DFT results

At the B3LYP-D4/C-PCM with 12 explicit outer waters level, the monocation [Bi(C2H4NO2)(OH)(H2O)4]⁺ in water solution (capped trigonal prismatic, singlet, ligand bound by 1 amine N and 1 carboxyl O; ligand, in any protonation state: glycinate) shows a mean bond length from Bi to the ligand's carboxyl O of 2.334 Å, a mean bond length from Bi to the ligand's amine N of 2.442 Å, a mean bond length from Bi to hydroxide of 2.206 Å, a mean bond length from Bi to water of 2.677 Å, a number of hydrogen bonds donated to the outer waters of 9 and a number of hydrogen bonds accepted from the outer waters of 8.